Simulation summary

Formula & Case & Theory & Ionization energy [eV] \\
\hline
In2SeS & sheet & LDA & 6.36 \\
NbCoS4 & two-dimensional (2D) nanosheet, uniaxial strain εxx = +1.5%, x ∥ shortest lattice vector & GGA-PBE & 5.30 \\